Simulation summary

* Cd1 Se2 Te3 Zn4 (space group Cm), P at the Te position (next to 3 Cd and 1 Zn), substitution level 1/9: r2SCAN+rVV10 (remark: doubtful: the moment doesn't fit the electron count, so bands are partly filled on this k-mesh) cell spin magnetic moment 0.553 μ_B, largest on-site spin moment 0.109 μ_B
* Fe1 O4 Se1 (space group Pmn2_1), N at the O position (site 1 of 3), 6.25% N doping: r²SCAN (remark: not the ground state) cell spin magnetic moment 17 μ_B, largest on-site spin moment 3.744 μ_B
* As2 Ga6 P3 Sb1 (space group Pm), neutral P vacancy (site 2 of 3), supercell size: 24 atoms: Hartree-Fock (remark: doubtful) cell spin magnetic moment 0.000 μ_B, largest on-site spin moment 0.098 μ_B
* Cs1 Hg1 Li1 Se2 (space group I-4m2), Co at the Li position, substitution level 1/5: r²SCAN (remark: doubtful: the moment doesn't fit the electron count, so bands are partly filled on this k-mesh) cell spin magnetic moment 2.895 μ_B, largest on-site spin moment 2.403 μ_B
* orthorhombic MgGeN2 (space group Pna2_1), vanadium at the Ge position, substitution level 1/8: r2SCAN+rVV10 cell spin magnetic moment 1 μ_B, largest on-site spin moment 0.802 μ_B
* Ba3 Cl2 O5 Tm2 (space group I4/mmm), Br at the Cl position, substitution level 1/4: r²SCAN cell spin magnetic moment 8 μ_B, largest on-site spin moment 1.875 μ_B
* Np1 O1 S1 (space group P4/nmm), neutral Np vacancy, supercell size: 24 atoms: HSE cell spin magnetic moment 17.09 μ_B, largest on-site spin moment 2.527 μ_B
* O3 U1 (space group P2_12_12_1), H at the O position (site 1 of 3), substitution level 1/24: LDA+U cell spin magnetic moment 1 μ_B, largest on-site spin moment 0.793 μ_B
* Ba2 O4 Ti1 (space group P2_1/c), Gd at the Ti position, substitution level 1/4: r²SCAN cell spin magnetic moment 6 μ_B, largest on-site spin moment 6.733 μ_B
* KTcCl3 (space group Cc), S substituting for Cl (site 1 of 6), 1 in 24: GGA-PBEsol cell spin magnetic moment 1 μ_B, largest on-site spin moment 0.361 μ_B
* Bi2 S4 Sb4 Te5, Ge at the Bi position (next to 2 S and 4 Te) in a sheet, substitution level 1/4: GGA-PBEsol (remark: doubtful) cell spin magnetic moment 0.305 μ_B, largest on-site spin moment 0.038 μ_B
* Al8PAs3Sb4 (space group R3m), Sn substituting for Sb (site 1 of 4), 25% Sn: HSE (remark: doubtful) cell spin magnetic moment 0.000 μ_B, largest on-site spin moment 0.000 μ_B